First-principles data

crystal, space group, case, theory, WF [eV]
SrPd5, P6/mmm, "(10-11) surface, ending in Pd over Pd and Pd", r²SCAN, 4.51
Ir₂NiSi, #140, "(001) surface plane, top layer 2 Ir, then NiSi", r²SCAN, 5.25
SrRh₂O₄, #59, "(010) surface plane, top layer half a layer of Sr, then 2 O", r²SCAN, 2.13
Co₄N, #221, "(100) surface plane, top layer 2 Co, then Co₂N", r²SCAN, 4.71
LaPt₂In, #194, "(10-13) surface plane, top layer LaPt₂, then In", r²SCAN, 3.38
NbRh, #10, "(100) surface plane, top layer Rh, then NbRh", r²SCAN, 4.47
CuGeAsSe, #160, "(0001) surface plane, top layer As, then Ge", r²SCAN, 4.75
La₄NiSi₃, #25, "(001) surface plane, top layer La, then Si, Si, La and La", r²SCAN, 2.27
Cr2AlC, R3m, "(0001) surface, ending in Al over Cr", r²SCAN, 4.31
YCr4C4, I4/m, "(110) surface, ending in half a plane of Y over C", r²SCAN, 1.99
A-site-ordered perovskite CaCu₃Ru₄O₁₂, -, "(211) surface plane, top layer O, then CuRu (out of CaCuRu₂) and O", r²SCAN, 4.97
Dy-123 (Ba₂DyCu₃O₇), -, "(010) surface plane, top layer Cu₃O₄, then Ba₂DyO₃", r²SCAN, 6.16
YScAl₄, #216, "(111) surface plane, top layer 3 Al, then Y", r²SCAN, 4.39
Co₃Al₂Si₃, #2, "(10-1) surface plane, top layer CoAl, then Si", r²SCAN, 4.49
MnFe₂B₄, #71, "(011) surface plane, top layer half a layer of Mn, then B", r²SCAN, 4.40
LaPdGa, Pnma, "(001) surface, ending in Ga over Pd", r²SCAN, 3.84
BaHf₂F₁₁, #72, "(010) surface plane, top layer half a layer of BaF, then 2 F", r²SCAN, 8.16
Mg4RhCu, I422, "(100) surface, ending in 2 Mg over 2 Mg", r²SCAN, 3.52
TbRhIn, #189, "(11-21) surface plane, top layer 2 Rh, then 2 Tb", r²SCAN, 3.65
LaMg4Pd, Pmma, "(101) surface, ending in Mg over La", r²SCAN, 3.17
skutterudite YRu₄P₁₂, -, "(110) surface plane, top layer 2 P, then Ru₂P₂", r²SCAN, 4.86
HfMnSi, #62, "(100) surface plane, top layer half a layer of Hf, then Mn", r²SCAN, 3.48
Sr₄AgZn₃, #25, "(010) surface plane, top layer Sr₂Zn₂, then Sr₂AgZn", r²SCAN, 2.68
Fe₅Ga₃, #65, "(010) surface plane, top layer Ga, then 2 Fe", r²SCAN, 4.47
rhombohedral B₄C, #166, "(10-11) surface plane, top layer half a layer of B, then B and 2 B", r²SCAN, 5.14
Y₃Mg₃IrPd₂, #189, "(11-20) surface plane, top layer half a layer of Mg, then 2 Mg", r²SCAN, 3.42
YbAg, #221, "(111) surface plane, top layer Ag, then Yb", r²SCAN, 3.41
LaNi4B, P6/mmm, "(10-10) surface, ending in La2Ni2 over NiB", r²SCAN, 3.30
Tm6CoBi2, P-62m, "(11-20) surface, ending in Tm over 2 Tm", r²SCAN+rVV10, 3.17
Ba2Ag4In3Sn, P-4m2, "(100) surface, ending in BaAg2InSn over BaAg2In2", r²SCAN, 3.52
Sr3Au2, R-3, "(11-26) surface, ending in Sr2Au over Sr", r²SCAN, 2.68
ZrRu₆P₄, #187, "(10-10) surface plane, top layer half a layer of Ru, then 2 Ru", r²SCAN, 4.58